Calculated properties

With r2SCAN+U, we obtain for orthorhombic Mn₂O₆Pt [Pnnm] a modulus of rigidity of 107 GPa and a Young modulus of 279 GPa.
With r²SCAN, we obtain for hexagonal Li₃Sn₄Zn₂ [P6₃/mmc] a modulus of rigidity of 30 GPa and a Young modulus of 74 GPa.
Calculations on beta-tellurium trioxide with r²SCAN yield a modulus of rigidity of 116 GPa and a Young modulus of 259 GPa.
Calculations on Pb15TiO17 [Pmm2] with r2SCAN+rVV10 yield a modulus of rigidity of 22 GPa and a Young modulus of 55 GPa.
Calculations on monoclinic AgGeS₃Sb [P2₁/c] with r²SCAN yield a modulus of rigidity of 11 GPa and a Young modulus of 29 GPa.
With r²SCAN, we obtain for hexagonal B₄SeZr₃ [P6̄m2] a modulus of rigidity of 171 GPa and a Young modulus of 400 GPa.
Calculations on rhombohedral CoFe₃Y₂ [R3̄m] with r²SCAN yield a modulus of rigidity of 59 GPa and a Young modulus of 149 GPa.
Calculations on cubic Al₄Co₄MnRu₄Sc₃ [P4̄3m] with r²SCAN yield a modulus of rigidity of 84 GPa and a Young modulus of 212 GPa.